Calculated properties

a Ge dangling bond (backed by three Ge) near the interface of SiO2 on Ge(001), 1.1 Å into the Ge from interface 2, total charge +1, reaction: Ge-H → bare Ge + H in a nearby bond by r2SCAN + harmonic transition-state theory (remark: one path at one site in one model; a carrier stays in the bands, so the reacting atoms have another charge; only H's modes are counted; no tunnelling; not checked against measurements) → factor by which the forward reaction is faster with hydrogen than with deuterium at 125 °C 1.9, factor by which the forward reaction is faster with hydrogen than with deuterium at 400 °C 1.6